Calculated properties

a bilayer of HfSSe (S-Hf-Se from the bottom) on HfS2 in AbC BcA stacking, sites lettered from the bottom, anions in capitals, strained to a common lattice
functional: rev-vdW-DF2
remark: not checked against measurements
electrostatic potential step (vacuum above minus below): -5.4 mV
interlayer shear mode of rigid layers: 9.5 cm-1
interlayer breathing mode of rigid layers: 29.3 cm-1

bilayer of MoSiGeN4 (N-Si-N-Mo-N-Ge-N from the bottom) on WSi2N4 midway between AbBcBbA BaAcAaB and AbBcBbA CbBaBbC stacking, stacking listed bottom to top, anions in uppercase, layers strained to a common in-plane lattice constant
functional: HSE06-D3(BJ) on r2SCAN+rVV10 geometries
remark: not checked against measurements
electrostatic potential step (vacuum above minus below): -584.4 mV

bilayer of ZrSSe (S-Zr-Se from the bottom) on GaSe midway between AbbA BaC and AbbA CbA stacking, stacking listed bottom to top, anions in uppercase, layers strained to a common in-plane lattice constant
functional: optB86b-vdW
remark: not checked against measurements
electrostatic potential step (vacuum above minus below): -117.6 mV

bilayer with PtS2 below and PtSSe above, AbC BaC stacking, PtSSe layered Se-Pt-S from the bottom, stacking listed bottom to top, anions in uppercase, layers strained to a common in-plane lattice constant
functional: HSE06-D3(BJ) on r2SCAN+rVV10 geometries
remark: not checked against measurements
electrostatic potential step (vacuum above minus below): -751.5 mV